Calculated properties

At the r2SCAN ΔSCF on r2SCAN+rVV10 geometries level, a surface As atom (bonded to 3 Ga, and to Al of the adsorbate; 0.2 Å below the adsorbate-free surface's top heavy atom) beside intact adsorbed AlMe3 on GaAs(110) (clean surface) (coverage 0.74 per nm²) (remark: its lab check passed, but had no case like this; its calibration, in a metal, may not carry over) shows an EB(As 3d5/2) (adsorbate-free surface E_vac = 0, calibrated to one experimental line) of 45.92 eV.